Simulation summary

formula; symmetry; case; theory; remark; result
Cd6 S1 Se5; P3m1, No. 156; As_{Se} (site 3 of 5), site fraction 1/15; optB88-vdW; -; substitution energy E_sub 2.0 eV
In5GaAs3P3; Pm; -; LDA; -; mixing enthalpy with respect to Pm In₅GaP₆ and Pm In₅GaAs₆ 5.505 meV atom⁻¹
rock-salt manganese monoxide; -; (001) facet, 13.3 Å thick; LDA; not the ground state; work function 2.8 eV
CSi4; C2/m; -; r²SCAN; -; density of electronic states g(E) within roughly 0.4 eV on either side of the Fermi level 0.070 states/eV per atom